Computed values

## OH-terminated m-HfO<sub>2</sub>(-111) (terminal OH: 2.3 nm⁻², bridging OH: 2.3 nm⁻²), surface Hf atom (bonded to 6 O, and to O of the adsorbate; 1.8 Å below the adsorbate-free surface's top heavy atom; one of 3 alike) beside intact adsorbed Ti(OMe)4, at a coverage of 0.76/nm²
HSE06 ΔSCF on r2SCAN+rVV10 geometries results
remark: its lab check passed, but had no case like this; a bond of the surface opens; less sure for a transition metal in a compound
hafnium 4f7/2 core-electron binding energy shift (ΔCEBE) from the same level in the substrate: 0.21 eV